Computed values

At the GGA-PBEsol level, the (110) surface of L10 CoNi (6.9 Å thick) shows a net spin moment of 1.19 μB/atom.
According to vdW-DF-cx, the (110) surface of B2 NiMn (space group Pm-3m, no. 221) (4.1 Å thick) has a net spin moment of 2.23 μB/atom.